First-principles data

r2SCAN+rVV10 predicts that monoclinic C8H15F6N2P [P2_1/m] has an effective mass of holes in the b direction of 13 m_0 and an effective hole mass along the crystallographic c axis of 39 m_0.
r2SCAN+rVV10 predicts that trigonal NaHoCdCl6 [P-31c] has a hole effective mass in the ab plane of 12 m_0 and an effective hole mass along the crystallographic c axis of 4.6 m_0.
r2SCAN+rVV10 gives monoclinic Rb2GeTeSe2 [C2/m] an effective mass of holes in the b direction of 0.84 m_0, an effective hole mass along the crystallographic c axis of 1.3 m_0 and a hole effective mass perpendicular to the bc plane of 2.8 m_0.
r2SCAN+U predicts that trigonal LiScVCl6 [P-31c] has a hole effective mass in the ab plane of 18 m_0 and an effective hole mass along the crystallographic c axis of 12 m_0.
r2SCAN+rVV10 gives Rb3NdHo2Te6 [C2/m] an effective mass of holes in the a direction of 0.38 m_0, an effective mass of holes in the b direction of 0.38 m_0 and an out-of-plane hole effective mass (⊥ ab) of 2.5 m_0.
r2SCAN+rVV10 predicts that monoclinic CsNaPaS3 [P2_1/m] has an effective mass of holes in the b direction of 6.2 m_0.
r²SCAN predicts that orthorhombic Li8As2Po [Immm] has an effective mass of holes in the a direction of 0.33 m_0, an effective mass of holes in the b direction of 0.64 m_0 and an effective hole mass along the crystallographic c axis of 1.5 m_0.
r²SCAN gives rhombohedral LiGdSeS [R3m] a hole effective mass in the ab plane of 2.0 m_0 and an effective hole mass along the crystallographic c axis of 0.52 m_0.
r2SCAN+rVV10 predicts that C16H16N2OS [P-1] has an effective hole mass along a direction tilted 8° from the normal to the b–c plane of 7.9 m_0 and an effective hole mass along a direction 8 degrees from the crystallographic b axis of 22 m_0.
r2SCAN+rVV10 predicts that tetragonal Pb2InI5 [I4/mcm] has a hole effective mass in the ab plane of 0.78 m_0 and an effective hole mass along the crystallographic c axis of 1.0 m_0.
r2SCAN+U+rVV10 predicts that trigonal RbMnSbI6 [P312] has a hole effective mass in the ab plane of 10 m_0 and an effective hole mass along the crystallographic c axis of 8.1 m_0.
r²SCAN predicts that Tl2PaTaO8 [Cmmm] has an effective mass of holes in the a direction of 0.36 m_0, an effective hole mass along the crystallographic c axis of 3.1 m_0 and an effective mass of holes in the b direction of 13 m_0.
r2SCAN+rVV10 predicts that NaBa2YTe4 [P2/m] has an effective mass of holes in the b direction of 0.66 m_0, a valence-band hole effective mass at an angle of 6° to a of 0.75 m_0 and a valence-band hole effective mass at an angle of 6° to the reciprocal axis c* of 1.3 m_0.
r2SCAN+rVV10 gives Ba2P7Cl [P21/m] an effective mass of holes in the b direction of 0.22 m_0, a valence-band hole effective mass at an angle of 4° to a of 2.7 m_0 and a valence-band hole effective mass at an angle of 4° to the reciprocal axis c* of 25 m_0.
r2SCAN+U gives trigonal RbGaUBr6 [P-31c] a hole effective mass in the ab plane of 3.5 m_0.
r²SCAN gives trigonal BaSn(SO4)2 [P-3] a hole effective mass in the ab plane of 5.9 m_0 and an effective hole mass along the crystallographic c axis of 4.8 m_0.